At the DFT-PBEsol level, the trigonal VMoO2(10-10) surface (space group P-3m1) (film thickness 4.7 Å) (remark: doubtful: it includes the strain energy of another functional's geometry) shows a surface energy γ of 0.16 J/m².
At the DFT-PBEsol level, the orthorhombic ordered TaGa0.5Al0.5(110) surface (space group Pmmm) (film thickness 11.6 Å) shows a mean nearest-neighbor separation of 2.762 Å, a z_max − z_min of the slab's atomic positions of 9.759 Å and a minimum interatomic distance of 2.721 Å.